First-principles data

K6MgS4 (P63mc) / r2SCAN+rVV10 / energy above hull (E_hull): 0.0 meV per atom / cohesive energy of the solid: 3.20 eV atom⁻¹ / crystal density: 2.01 g/cm³
CaAg3Au2 (C2/m) / r2SCAN meta-GGA / electric field gradient Vzz at Ca: 1.40 ×10²¹ V/m² / asymmetry parameter of the electric field gradient at Ca: 0.13 / magnitude of e²qQ/h at the Ca site: 1.38 MHz / highest-frequency Ca NQR line: 0.296 MHz
Sc₂Pt₂Ag (P4/mbm) / r2SCAN meta-GGA / bulk modulus B: 126 GPa
Rh₅Ge₇ (I4mm) / r2SCAN meta-GGA / Im ε_inter at ħω = 0.5 eV: 36 / Im ε_inter at ħω = 0.75 eV: 22 / Im ε_inter at ħω = 1 eV: 26 / Im ε_inter at ħω = 1.25 eV: 39 / Im ε_inter at ħω = 1.5 eV: 30 / Im ε_inter at ħω = 2 eV: 23
LiCuPuSe₃ (Cmcm) / r2SCAN meta-GGA / net magnetic moment μ: 0.0 Bohr magnetons per atom
Ca₂LaMoO₆ (P1̄) / r2SCAN+U / average Bader volume per Ca atom: 12.5 Å^3 / average Bader volume per La atom: 20.0 Å^3 / average Bader volume per Mo atom: 9.5 Å^3 / average Bader volume per O atom: 16.0 Å^3
ScTiIrO₆ (P3̄1c) / r2SCAN meta-GGA / crystal density: 6.30 g/cm³
Fe₃Te₃O₉(TeO₃) (P2₁/c) / r2SCAN+U shifted to the HSE06 gap / 589 nm refractive index along an indicatrix axis inclined at 25° to a: 2.25 / refractive index n for 589 nm light polarised at 43° to the c axis: 2.39 / refractive index nb at 589 nm: 2.46
CdThF₆ (Fm3̄m) / HSE06 hybrid DFT / calculated bandgap energy: 7.5 eV
Li₄PtCdPb₂ (P4̄m2) / HSE06 hybrid DFT / calculated bandgap energy: 0.0 eV
LiBePO₄ (lithium beryllium phosphate) (R3) / HSE06 hybrid DFT / calculated lowest direct bandgap: 8.40 eV / bandgap calculated with spin–orbit coupling (SOC): 8.30 eV
Hf3CAs (Cmcm) / r2SCAN meta-GGA / Im ε_inter at ħω = 0.5 eV: 34 / Im ε_inter at ħω = 0.75 eV: 31 / Im ε_inter at ħω = 1 eV: 31 / Im ε_inter at ħω = 1.25 eV: 26 / Im ε_inter at ħω = 1.5 eV: 25 / Im ε_inter at ħω = 2 eV: 19
Mn(CO3)(SO4) (P21/m) / r2SCAN+U+rVV10 shifted to the HSE06 gap / static refractive index n(0): 1.92 / clamped-ion dielectric permittivity ε(∞): 3.68 / n(589 nm): 2.04 / static electronic birefringence: 0.328 / 589 nm birefringence: 0.404 / optical absorption edge at 1 μm⁻¹ (direct transitions only): 2.49 eV
La₂TaPt₄Ge₃ (P4̄m2) / r2SCAN meta-GGA / first-neighbor distance r(Pt–Ge): 2.50 Å / first-neighbor distance r(Ta–Pt): 2.58 Å / first-neighbor distance r(La–Ge): 3.31 Å
SrCaLa2Ru (P4/mmm) / r2SCAN meta-GGA / average Bader volume per Sr atom: 37.4 Å^3 / average Bader volume per Ca atom: 20.0 Å^3 / average Bader volume per La atom: 40.1 Å^3 / average Bader volume per Ru atom: 45.4 Å^3
CaV₂O₄ (Fddd) / r2SCAN+U / effective mass of electrons along the crystallographic b axis: 3.1 m₀ / effective electron mass in the a direction: 3.4 m₀ / electron m* (∥ c): 13 m₀
In₂SnSe₃ (P2₁/m) / r2SCAN+rVV10 / heat of formation: -0.5 eV atom⁻¹
ZrTaC (Pmmn) / r2SCAN meta-GGA / Zr 4d PDOS at EF (states/eV/Zr atom): 0.85 / Ta 5d PDOS at EF (states/eV/Ta atom): 0.42 / C 2p PDOS at EF (states/eV/C atom): 0.079
Cu₅AgAu₂ (Pbam) / r2SCAN meta-GGA / Bader partial charge averaged over Cu sites: 0.21 e / Bader partial charge averaged over Ag sites: 0.01 e / Bader partial charge averaged over Au sites: -0.54 e
C₈H₁₈O₁₂U (P1̄) / r2SCAN+rVV10 / calculated minimum direct band gap with spin-orbit coupling: 2.54 eV
Pr3Ni4Ge4 (Immm) / r2SCAN meta-GGA / elastic tensor component C44: 51.3 GPa / elastic tensor component C55: 34.0 GPa / elastic tensor component C66: 44.4 GPa
Pd5CuBi2 (Pmma) / r2SCAN meta-GGA / atomic volume: 17 A^3/atom
Ba₂NiAu₆Ge (R3̄m) / r2SCAN meta-GGA / intensity reflection coefficient at 450 nm: 47 % / intensity reflection coefficient at 550 nm: 42 % / intensity reflection coefficient at 633 nm: 50 % / intensity reflection coefficient at 650 nm: 50 %
Pd12GaBi3 (P4/mmm) / r2SCAN meta-GGA / Fermi-level DOS including spin-orbit effects: 0.46 per eV per atom